DFT results

With PET-OMat-S (machine-learned potential), we obtain for the neutral H_i defect in ZrN in P63/mmc (zirconium-rich, 36 atoms/cell) a ΔEf of 0.5 eV. Calculations on the neutral Co_Nb defect in L12 Co3Nb in Pm-3m (cobalt-rich, 32 atoms/cell) with PW91 (remark: doubtful: it includes the strain energy of another functional's geometry) yield a ΔEf of 0.9 eV. Calculations on the neutral V_S defect (next to 3 Hg and 1 Zn) in Zn2HgCdS4 in P3m1 (referenced to the elemental phases, 32 atoms per supercell, biaxial ε∥ = +2.4% in (0001)) with MACE-MPA-0 (machine-learned potential) yield a ΔEf of 1.5 eV. With PET-OMat-S+D3(BJ) (machine-learned potential), we obtain for the neutral V_Se defect (site 2 of 3) in ordered InSe0.75S0.25 in P3m1 (32-atom supercell, referenced to the pure elements) a ΔEf of 2.3 eV. With r2SCAN+SOC, we obtain for the neutral V_N defect (site 1 of 3) in ordered Hf0.6Ti0.4N in R-3m (40-atom supercell, referenced to the pure elements) (remark: doubtful: it includes the strain energy of another functional's geometry) a ΔEf of 3.3 eV. With PET-OMAD-S (machine-learned potential), we obtain for the neutral V_Si defect (next to 5 Si, 3 Ta and 2 W) in WTaSi4 in Cmmm (36-atom supercell, referenced to the pure elements) a ΔEf of 2.7 eV. With DFT (PBEsol), we obtain for the neutral O_i defect in B20 CoSi in P213 (cobalt-rich, 32 atoms/cell) a ΔEf of 2.4 eV. Calculations on the neutral V_Rh defect in RhNb3 in Pm-3n (rhodium-rich, 32 atoms/cell) with DFT (PBE) yield a ΔEf of 4.5 eV. With optB88-vdW, we obtain for the neutral V_O defect (next to 1 Nb) in high-temperature tetragonal NbPO5 (28-atom supercell, referenced to the pure elements) (remark: doubtful: it includes the strain energy of another functional's geometry) a ΔEf of 6.0 eV. With r2SCAN meta-GGA, we obtain for the neutral Al_Ga defect (site 3 of 3) in AlGa3In2N6 in Pm (24-atom supercell, referenced to the pure elements) (remark: doubtful: it includes the strain energy of another functional's geometry) a ΔEf of -1.8 eV. With PET-OMat-S+D3(BJ) (machine-learned potential), we obtain for a neutral S-on-Mo antisite in WMoS3Se in P3m1 (24-atom cell, from the pure elements) a ΔEf of 5.4 eV. Calculations on the neutral S_Sn defect in SnGeSSe3 in P3m1 (24-atom supercell, referenced to the pure elements) with PBE+D3(BJ) yield a ΔEf of 2.2 eV. Calculations on a neutral Li vacancy in LiBa3N in P63/mmc (30-atom cell, from the pure elements) with DFT (PBEsol) yield a ΔEf of 0.4 eV. Calculations on the neutral V_B defect in wurtzite BP in P63mc (boron-rich, 36 atoms/cell) with SevenNet-0 (machine-learned potential) yield a ΔEf of 2.0 eV. With DFT-LDA, we obtain for the neutral Ag_Al defect in AlAg in R-3m (aluminum-rich, 32 atoms/cell) (remark: doubtful: it includes the strain energy of another functional's geometry) a ΔEf of 0.0 eV. Calculations on the neutral V_In defect in ordered InP0.5As0.5 in P-4m2 (32-atom supercell, referenced to the pure elements) with SCAN (remark: doubtful: it includes the strain energy of another functional's geometry) yield a ΔEf of 3.7 eV. Calculations on the neutral V_Hf defect in a sheet of HfSTe (+2% equibiaxial in-plane strain on a 36-atom cell, with the pure elements as reservoirs) with DFT (PBE) yield a ΔEf of 4.6 eV. Calculations on a neutral Y vacancy in a sheet of Y2Se3 (35-atom cell, Y-rich) with MACE-MPA-0 (machine-learned potential) yield a ΔEf of 4.9 eV. Calculations on the neutral Sb_As defect in Ge2SbAsTe5 in P3m1 (36-atom supercell, referenced to the pure elements) with DFT-LDA (remark: doubtful: it includes the strain energy of another functional's geometry) yield a ΔEf of -0.4 eV. Calculations on the neutral V_Zr defect in tetragonal ZrOS in P4/nmm (24-atom supercell, referenced to the pure elements) with DFT (PBEsol) (remark: doubtful: it includes the strain energy of another functional's geometry) yield a ΔEf of 10.5 eV. Calculations on a neutral Cd vacancy in CdZnSeTe in P3m1 (36-atom cell, from the pure elements) with PBE+D3(BJ) (remark: doubtful: it includes the strain energy of another functional's geometry) yield a ΔEf of 3.0 eV. With PET-OMAD-S (machine-learned potential), we obtain for the neutral V_As defect (next to 3 Ga and 1 In) in ordered In0.25Ga0.75As in Amm2 (32-atom supercell, referenced to the pure elements) a ΔEf of 2.3 eV. With PET-OMat-S (machine-learned potential), we obtain for a neutral Ga vacancy in Ga3AlN4 in P-43m (32-atom cell, from the pure elements) a ΔEf of 7.2 eV. Calculations on a neutral Pt vacancy (site 1 of 3) in ZrPt3Si4 in Pm (32-atom cell, from the pure elements) with r2SCAN meta-GGA yield a ΔEf of 1.3 eV.